First-principles data

When tris(acetylacetonato)ruthenium adsorbed on a full inhibitor layer of (dimethylamino)trimethylsilane (bound by SiMe3(NMe2) + H* → SiC3H9* + C2H7N; 2.8 per nm²) on amorphous SiO2 with 4.1 OH per nm² (1.45 nm² cell) is calculated with transition-state theory on rev-vdW-DF2//r2SCAN+rVV10 (remark: not checked against measurements; crowded by its periodic images; one patch of a glass that a learned potential made; the slab has a lower form; with estimated vibrations), the activation energy of non-dissociative desorption at 250 °C (Arrhenius) is 0.68 eV, the log10 k_des (k_des in s⁻¹) for desorption of the intact molecule at 150 °C is 11.1 and the log10 k_des (k_des in s⁻¹) for desorption of the intact molecule at 250 °C is 12.7.